Within PBEsol on r2SCAN geometries, vacancy-mediated hafnium diffusion in RhSi in Pnma (on Rh's site, paired with a vacancy of Rh, axes b < a < c) (remark: not checked against measurements; an upper bound; activation energies built on it missed their lab check) is found to have a migration energy along [010] of 2.95 eV, an upper-bound migration barrier for diffusion in the (001) plane of 3.16 eV, an upper bound on the 3D migration barrier of 3.83 eV and a maximum saddle-point energy of the dopant-moving jumps, with the lowest dopant–vacancy pair as zero of 1.90 eV.
Vacancy-mediated rhenium diffusion in Al3Sc in Pm-3m (on Al's site, paired with a vacancy of Al) was studied in optB86b-vdW on r2SCAN geometries (remark: not checked against measurements; activation energies built on it missed their lab check), where its activation energy for migration in three dimensions equals 2.35 eV and its maximum saddle-point energy of the dopant-moving jumps, with the lowest dopant–vacancy pair as zero equals 2.35 eV.